Q: What does PBEsol give for Sb₃As₅Te₆ (space group Pm) (remark: doubtful: it relaxed to a cell whose proportions differ from the given one's by over 8%)?
A: The enthalpy of formation is -0.02 eV atom⁻¹.

Q: What does r2SCAN give for Ti₂BiSb (space group P2₁)?
A: The enthalpy of formation is -0.35 eV atom⁻¹.

Task: estimate the HSE06 result for ScAu2Si (space group Cmcm) (remark: doubtful: it includes the strain energy of another functional's geometry).
Answer: enthalpy of formation -0.60 eV atom⁻¹

Q: What does r²SCAN+D3(BJ) give for a two-dimensional (2D) nanosheet of Hf₂SiAsTe₂ (space group P4̄m2) (thickness 1 layer)?
A: The enthalpy of formation is -0.79 eV atom⁻¹.

Task: estimate the HSE06 result for Co₂Ga₂Sn (space group P3̄m1).
Answer: enthalpy of formation 0.09 eV atom⁻¹

Q: What does PET-OMat-S (machine-learned potential) give for HfZrIr₆Ge₈ (space group Cm)?
A: The enthalpy of formation is -0.38 eV atom⁻¹.

Task: estimate the vdW-DF2 result for Sc₃TaNb₂C₆ (space group C2/m) (remark: doubtful: it includes the strain energy of another functional's geometry).
Answer: enthalpy of formation -0.75 eV atom⁻¹

Task: estimate the OFR2 result for Fe₅CoPt₄ (space group Pmmm) (remark: doubtful: it includes the strain energy of another functional's geometry).
Answer: enthalpy of formation -0.16 eV atom⁻¹

Q: What does LDA give for NbNiSn (space group F4̄3m)?
A: The enthalpy of formation is -0.17 eV atom⁻¹.

Q: What does optB86b-vdW give for BaGaSnSb₃ (space group P2₁/m) (remark: doubtful: it includes the strain energy of another functional's geometry)?
A: The enthalpy of formation is -0.35 eV atom⁻¹.

Q: What does TPSS give for Au₅Sn (space group C2/m)?
A: The enthalpy of formation is -0.06 eV atom⁻¹.
When Au5Sn (ζ′, hcp, R32) is measured, the formation enthalpy is -34.8 kJ/mol.

Task: estimate the r²SCAN+rVV10 result for Hf₅SSe₉ (space group Cm) (remark: doubtful: it includes the strain energy of another functional's geometry).
Answer: enthalpy of formation -1.59 eV atom⁻¹

Q: What does HSE06 give for MnCu₃Te₄ (space group P4̄3m) (remark: doubtful: it includes the strain energy of another functional's geometry)?
A: The enthalpy of formation is -0.16 eV atom⁻¹.

Q: What does AM05 give for Ti₂MoWAg₆Al₆ (space group Fmmm) (remark: doubtful: it includes the strain energy of another functional's geometry)?
A: The enthalpy of formation is 0.12 eV atom⁻¹.

Q: What does PET-MAD-S 1.6 (machine-learned potential) give for Pt₂SnSb₃ (space group Pm)?
A: The enthalpy of formation is -0.50 eV atom⁻¹.

Task: estimate the LDA result for SnGe₄ (space group I4₁/a) (remark: doubtful: it includes the strain energy of another functional's geometry).
Answer: enthalpy of formation 0.04 eV atom⁻¹

Task: estimate the PBEsol result for FrAsSe3 (space group P21).
Answer: enthalpy of formation -0.46 eV atom⁻¹

Q: What does PBEsol give for Fe5CoPdPt3 (space group Pmm2)?
A: The enthalpy of formation is -0.10 eV atom⁻¹.

Q: What does rMS-RPBEl give for KLi₂LuSb₂ (space group P3̄m1) (remark: doubtful: it includes the strain energy of another functional's geometry)?
A: The enthalpy of formation is -0.70 eV atom⁻¹.

Q: What does PBEsol give for W3Mo2Ni (space group Amm2)?
A: The enthalpy of formation is 0.13 eV atom⁻¹.

Q: What does r2SCAN give for a sheet of Y2OBr2 (space group C2/m) (1 layer) (remark: doubtful: it includes the strain energy of another functional's geometry)?
A: The enthalpy of formation is -2.57 eV atom⁻¹.

Q: What does r2SCAN give for Sc₃CoGa₃Sn₂ (space group P6̄2m)?
A: The enthalpy of formation is -0.56 eV atom⁻¹.

Q: What does r²SCAN+SOC give for Sc₄BBi₂ (space group I4/mmm)?
A: The enthalpy of formation is -0.73 eV atom⁻¹.

Task: estimate the PBEsol result for Ru₄Sb₃AsS₄ (space group P1).
Answer: enthalpy of formation -0.49 eV atom⁻¹

Q: What does r²SCAN+D3(BJ) give for MoVS3Se (space group Pm)?
A: The enthalpy of formation is -0.97 eV atom⁻¹.

Q: What does WC give for Cu₄In₄SeS₇ (space group Imm2) (remark: doubtful: it includes the strain energy of another functional's geometry)?
A: The enthalpy of formation is -0.48 eV atom⁻¹.

Q: What does revTPSS give for Re₄CrSi₃ (space group I4/mcm) (remark: doubtful: it includes the strain energy of another functional's geometry)?
A: The enthalpy of formation is -0.25 eV atom⁻¹.

Task: estimate the optB88-vdW result for a two-dimensional (2D) nanosheet of Nb₂Mo₃S₇Se₃ (space group Cm) (thickness 1 layer) (remark: doubtful: it includes the strain energy of another functional's geometry).
Answer: enthalpy of formation -0.93 eV atom⁻¹

Q: What does MACE-MPA-0 (machine-learned potential) give for Ti2Ru3Ga (space group P-3m1)?
A: The enthalpy of formation is -0.71 eV atom⁻¹.

Task: estimate the TM result for BaSr₂Fe₂PbO₉ (space group P3̄m1) (remark: doubtful: it includes the strain energy of another functional's geometry).
Answer: enthalpy of formation -1.98 eV atom⁻¹

Task: estimate the SevenNet-0 (machine-learned potential) result for delafossite CuGaO₂.
Answer: enthalpy of formation -1.36 eV atom⁻¹

Q: What does PBEsol give for CuAg₃Cd₂Ge₂Te₈ (space group C2)?
A: The enthalpy of formation is -0.11 eV atom⁻¹.